First-principles data

## SrCuInS3 in P21/m, holes
r²SCAN with spin–orbit coupling results
remark: The undoped crystal's own electrons and holes change the coefficient by 10 μV/K or more up to 10¹⁸ per cm³ at 900 K, and the second set's often at heavier doping and lower temperature too. Those values hang on the gap, and on giving electrons and holes the same relaxation time. r2SCAN usually makes a gap too narrow. HSE06 gives these bands a gap of 1.67 eV
Seebeck coefficient (1e+18 cm⁻³ doping, 300 K): 647 μV K⁻¹
Seebeck coefficient (1e+19 cm⁻³ doping, 300 K): 448 μV K⁻¹
Seebeck coefficient (1e+20 cm⁻³ doping, 300 K): 248 μV K⁻¹
Seebeck coefficient (1e+21 cm⁻³ doping, 300 K): 37 μV K⁻¹